DFT results

MACE-MPA-0 (machine-learned potential) predicts that Ti4CuAl5 (space group P-6m2) (remark: without LO-TO splitting) has a maximum zone-center phonon frequency (no LO-TO splitting) of 265 cm^-1.

DFT (r2SCAN) gives CrAlF6 (chromium aluminum fluoride) (space group R-3) (remark: without LO-TO splitting) a maximum zone-center phonon frequency (no LO-TO splitting) of 676 cm^-1.

DFT (PBEsol) gives Li4GaBr5 (lithium gallium bromide) (space group I4/m) (remark: without LO-TO splitting) a maximum zone-center phonon frequency (no LO-TO splitting) of 289 cm^-1.

hybrid DFT (HSE06) predicts that Ta3W2 (space group R-3m) (remark: without LO-TO splitting) has a maximum zone-center phonon frequency (no LO-TO splitting) of 193 cm^-1.